Computed values

* SiO2 (amorphous, Si-CH3 coverage 4.1 nm⁻²), etch step (*O)2Si(CH3)2 + HF(g) + H2O(g) → (*O)2SiF(CH3) + CH4(g) + H2O(g) (HF replacing CH3, with H2O as the proton's relay), at the silicon atom that originally has 1.64 and 1.65 Å Si-O bonds and 1.84 and 1.85 Å Si-C bonds, losing the 1.85 Å bond, 1.45 nm² per cell: r2SCAN+rVV10 (remark: not checked against measurements; a better way to the gas may need less; may include the release of crowding strain; one patch of a glass that a learned potential made; one site of one small amorphous model) desorption energy E_des of both gas-phase products 0.48 eV
* OH-covered m-HfO2(001) with 7.6 nm⁻² bridge-bonded OH, etch step *Hf + *OH + HCl(g) + H2O(g) → *Hf-Cl + H2O(g) + H2O(g) (HCl turning OH into H2O, with H2O as the proton's relay), surface unit cell of 1.06 nm²: r2SCAN+rVV10 (remark: not checked against measurements; a better way to the gas may need less) desorption energy of the two gaseous products together 2.12 eV